Computed values

Crystal; Case; Method; Remark; Result
H-terminated InN(0001) apart from the reaction site; "reaction Ga(CH3)3(g) + NH2* → NH(Ga(CH3)2)* + CH4(g) (exchange with a surface group; the two bonds swap partners) at a surface In atom, θ(H) = 3/4, H adsorbed on a neighbouring In atom, in-plane cell area 1.30 nm²"; transition-state theory on rev-vdW-DF2//r2SCAN+rVV10; "not checked against measurements; other bonds change too; the surface rearranged as it relaxed"; "log10 of the rate of crossing the barrier in s⁻¹ (from the gas at 1 Torr, per free site, 400 °C) -4.1; log10 of the rate of crossing the barrier in s⁻¹ (from the gas at 1 Torr, per free site, 550 °C) -3.3; log10 of the rate of crossing the barrier in s⁻¹ (from the gas at 1 Torr, per free site, 700 °C) -2.7"
α-cristobalite SiO2(101) with 4.9 single silanols per nm²; "reaction O-SiH(NMe2)(OH)* + H2O → O-SiH(OH)2* + HNMe2 (co-reactant's ligand exchange; following O-H* + SiH(NMe2)3 → O-SiH(NMe2)2* + HNMe2 and then O-SiH(NMe2)2* + H2O → O-SiH(NMe2)(OH)* + HNMe2; the grafted Si is bonded to one O of the surface), 1.63 nm² cell"; HSE06-D3(BJ)//r2SCAN+rVV10; not checked against measurements; "adsorption energy before reaction (negative if bound) -0.87 eV; reaction energy (from the separated reactants to the separated products) 0.05 eV; reaction energy (from the separated reactants to the separated products, at the best site found) -0.49 eV"